Simulation summary

Q: What does r²SCAN+U give for BaYFe2O5 (space group Pmma)?
A: The ratio of bulk to shear moduli (K/G) is 2.26, the speed of sound (longitudinal) is 6.15 km/s, the S-wave velocity V_S is 3.24 km/s, the average elastic wave velocity v_m is 3.63 km/s, the T_D is 459 K and the minimum lattice thermal conductivity κ_min is 1.3 W m-1 K-1.